Computed values

Pb₆SSe₃Te₂ (C2); DFT-r2SCAN; mixing enthalpy with respect to Immm Pb₃S₂Te and Immm Pb₃Se₂Te 1.220 meV per atom